| compound | symmetry | method | result |
|---|---|---|---|
| rock-salt PbSe | Fm-3m | r²SCAN+rVV10 | decomposition energy (negative if stable) -357 meV atom⁻¹ |
| KMgSb | P4/nmm | hybrid DFT (HSE06) | calculated smallest valence-to-conduction band separation at the same k-point 1.90 eV |